DFT results

formula  symmetry  system  functional  substitution energy [eV]
InGa2PAs2  P3m1  silicon substituting for phosphorus (site 2 of 2), substituted fraction x = 1/8  PET-OMat-S (machine-learned potential)  1.14